MACE-MPA-0 (machine-learned potential) run on monoclinic Bi2In2Ni3(110) (C2/m, No. 12), film thickness 7.9 Å finished: γ_surf = 0.75 J/m²
DFT-PBE run on monoclinic Al3In3P3SbAs2 (Pm, No. 6) finished: D_calc = 4.247 g/cm³, average nearest-neighbor distance ⟨dNN⟩ = 2.502 angstrom, cell parameter a = 5.849 angstrom, cell length b = 4.157 angstrom, c-axis lattice parameter = 12.71 angstrom, β (conventional cell) = 90.10 deg